Computed values

Compound	Symmetry	System	Functional	Remark	Result
Mn at the Σ11 symmetric tilt grain boundary of bcc Mo with boundary plane (332) and tilt axis [11̄0]	-	one solute per 0.93 nm² of boundary area	RPBE	the same calculation in r2SCAN missed its lab check	E_seg,min (from a bulk Mo substitutional site, negative if bound) -0.64 eV
Pd/H/Ge(100)-(2×1) (single Pd adatom, one H per dimer atom)	-	-	PBEsol	the same calculation in r2SCAN+rVV10 missed its lab check on metal adatoms; a lower site may have been missed; the adatom is metastable, as it's lower once it enters or rearranges the surface	adatom adsorption energy E_ads (gas-phase atom as zero, negative if bound) -3.133 eV
interstitial O in amorphous In-Ga-Zn-O with an In:Ga:Zn atomic ratio of 4:1:1	-	mean value over the sites	HSE06 + transition-state theory with r2SCAN prefactors	a learned potential made the glass; not checked against measurements; it may sooner change its charge at most sites; a lower hop is often missed	log10 of the excess O²⁻ hopping rate in s⁻¹ over the lowest barrier, charge state -2, at 100 °C 0.4; log10 of the excess O²⁻ hopping rate in s⁻¹ over the lowest barrier, charge state -2, at 250 °C 4.1; log10 of the excess O²⁻ hopping rate in s⁻¹ over the lowest barrier, charge state -2, at 400 °C 6.1
XeF₂ + bare rutile TiO₂(110) system	-	coverage 0.87 per nm², reacted: split into Xe (on Ti) and 2 × F (on Ti), 2 Xe-F bonds opened	rev-vdW-DF2//r2SCAN+rVV10	not checked against measurements; depends on the slab's thickness; other products may be lower	adsorption energy with surface reaction, referenced to the gas-phase molecule (exothermic negative) -1.88 eV
interstitial H in amorphous Ga2O3	-	180-atom sample no. 4	DD-PBE0 + transition-state theory with r2SCAN prefactors	a learned potential made the glass; the activation energy is too high, to judge by measurements	log10 D (cm²/s) at 100 °C, q = +1 -17.5; log10 D (cm²/s) at 200 °C, q = +1 -14.1; log10 D (cm²/s) at 300 °C, q = +1 -11.9
CaF2	Fm-3m	O on F's site, net spin 0 μB at charge +1 and 1 μB at charge 0	HISS	this method missed its lab check	charge-state transition level (1+/0) referenced to the VBM 2.75 eV; charge-state transition level (1+/0) under the CBM 7.84 eV
polar Pca2₁ phase of ZrO₂ with 12.5 cat.% Ce	-	film orientation (111), biaxial strain 0%, one Zr₂₈Ce₄O₆₄ SQS, switching path: uniform, via tetragonal	LDA	not checked against measurements	energy barrier to polarisation reversal, ΔE_b 18.9 meV per formula unit; energy offset of the reversed-polarization state from the starting state, without dopant migration 3.2 meV per formula unit; switched charge density along c divided by two (P_s) 49.2 μC cm⁻²
perovskite compound BaTiO₃	-	(001) film clamped to the lattice of LaNiO3, space group P4mm, pseudocubic axes a ≤ b, single domain at 0 K and fixed strain	LDA	the same calculation in r2SCAN+rVV10 missed its lab check; the cell is polar, so this may be a frozen ferroelectric's response	large-signal out-of-plane permittivity over ±1 MV/cm 17.2; out-of-plane induced polarization at 1 MV/cm 1.43 μC cm⁻²; volumetric energy storage density (ESD) at 1 MV/cm applied across the film thickness 0.72 J/cm³
amorphous phase of In-Ga-Zn-O with 1:3:6 cation stoichiometry	-	O atom (neighbours Ga at 1.83 Å (which has 4 O), Zn at 1.93 Å (4 O), Zn at 1.93 Å (4 O)), pristine structure from quench run 7, 1 eV line broadening, absolute energy scale set by the measured peak of ZnO	LAK with a full core hole on r2SCAN geometries	such values missed their lab check; a learned potential made the glass	O K-edge absorption threshold (taken at a cross-section of 0.25 Mb) 532.09 eV; spectral centroid E_c of the oxygen K-edge absorption in the range 528 to 548 eV 538.63 eV; position of the 1st of 2 absorption peaks at the O K edge 534.0 eV; position of the 2nd of 2 oxygen K-edge absorption peaks 537.1 eV
bilayer of ZrSSe (S-Zr-Se from the bottom) on ZrSSe (Se-Zr-S from the bottom) in AcB AcB stacking	-	stacking listed bottom to top, anions in uppercase	r2SCAN+rVV10	not checked against measurements	stacking energy relative to AcB CbA -20.90 meV per unit cell; interlayer spacing d (between the facing atomic planes) 3.008 angstrom; interlayer shear mode frequency in the rigid-layer approximation 17.4 cm⁻¹; interlayer breathing mode frequency in the rigid-layer approximation 35.3 cm⁻¹
hexagonal cobalt (Co)	P6₃/mmc	shear plane (0001), shear direction [21̄1̄0], remaining stresses zero	PBEsol	past the first instability in PBEsol	stiffness of the softest long-wavelength acoustic mode at a shear strain of 12.2% -87.0 GPa; stiffness of the softest long-wavelength acoustic mode at a shear strain of 14% -275.0 GPa
Ga-Zn-O in the amorphous phase (Ga:Zn at. ratio 1:1)	-	O atom (bonded to 2 Ga and 2 Zn; 3.82 Å from the defect) at interstitial H (charge +1; as a hydroxyl; nearest metals Ga at 2.4 Å, Zn at 2.6 Å, Ga at 2.7 Å, Zn at 2.9 Å and Ga at 3.1 Å)	r²SCAN	such values missed their lab check; a learned potential made the glass	¹⁷O quadrupolar coupling constant C_Q 2.60 MHz; η_Q 0.30
4H-SiC(0001), with one H on each top Si atom	-	etch step (*C)3Si• + ClF3(g) → (*C)3SiF + ClF2(g) (the dangling bond taking F from ClF3), 0.98 nm² cell	r2SCAN+rVV10	not checked against measurements; a state is metallic, and so sensitive to the k-mesh; on the hexagonally stacked one of this polytype's two terraces	ΔE (separated reactants → adsorbed products) -4.85 eV
reaction OH* → H* + O* on Si-terminated Mo₃Si(110) precovered with 11.8 O per nm²	-	supercell area of 1.35 nm²	RPBE//rev-vdW-DF2	the surface itself rearranges; the layer has a lower arrangement that the search missed; the layer rearranges into a higher form than its reference, and a lower one may exist	forward activation barrier from the adsorbed reactant 1.89 eV
the aqueous equilibrium [Y(C6H4O2)(H2O)7]⁺ + C6H4O2²⁻ ⇌ [Y(C6H4O2)2(H2O)4]⁻ + 3 H2O	-	ligand, in any protonation state: catecholate	ωB97M-V/C-PCM//B3LYP-D4 with no outer waters	the same calculation in ωB97M-V/SMD missed its lab check	log K for binding at 25 °C 30.5
bare monoclinic HfO2(001)	-	ordered monolayer of the phosphonic acid C11H26NO3P (R-PO(OH)2 → RPO3H* + H*, R = 11-aminoundecyl, H* on a surface anion)	BEEF-vdW on rev-vdW-DF2 geometries	not checked against measurements; the surface may rebuild to a lower form; a small difference, which magnifies errors; at one density or more, protons moved, so the layer isn't quite the equation's product; at one density or more, includes a rearrangement of the surface	differential reaction energy per molecule from 2.53 to 3.79 molecules/nm² (negative = favorable) -2.9 eV